DFT results

- α-cristobalite SiO2(101) with a single-silanol density of 4.9 nm⁻², band of the bend of OH bonded to Si (mixed with the Si-O stretch of OH bonded to Si; motion of the slab's own bonds; the lower in wavenumber of 2 such; one mode per cell) at the reacting site before the step O-SiMe3* + ZrCl4 → O-ZrCl3* + SiMe3Cl (earlier: SiMe3(NMe2) binds at O-H and loses NMe2 as HNMe2), simulation cell of 1.6 nm²: PBEsol (remark: such values missed their lab check in r2SCAN+rVV10) harmonic frequency ω 874 1/cm